First-principles data

r²SCAN+rVV10 gives the removal of one surface atom as SiI(g) on partially I-substituted Si(100)-(2×1):H (one H per dimer atom, 1.7 H nm⁻² exchanged for I) (1.18 nm² surface cell) (remark: not checked against measurements; an upper bound) a removal energy (at the easiest site found, with any ligands taken from the surface) of 6.41 eV.